rock salt cadmium telluride (space group Fm$\bar{3}$m, #225); GW (G₀W₀@PBEsol); calculated VBM–CBM gap: 0.00 eV; vs experiment: CdTe (F-43m): band gap 1.56 eV (bulk)